First-principles data

We ran r²SCAN on Zr8O2N [P-3m1, trigonal] and found that its bulk modulus B is 128 GPa.
We ran r²SCAN on TaVO5 [Pnma, orthorhombic] and found that its mass density is 5.18 g/cc, its ΔE vs. competing phases is 27 meV per atom and its cohesion energy is 6.64 eV per atom.